Calculated properties

compound; symmetry; case; method; result
Mo2RuNiSi2; R3m; neutral Ru vacancy, 24-atom cell; HSE12s; "density of states within about 0.4 eV of the Fermi level 0.381 states/eV per atom; spin polarisation near the Fermi level 67.71 %; net spin moment of the cell 3.991 μB; largest spin moment on one atom 0.804 μB"
Ti4Mo3Al9; P4/mmm; -; optB88-vdW; density of states within about 0.4 eV of the Fermi level 0.659 states/eV per atom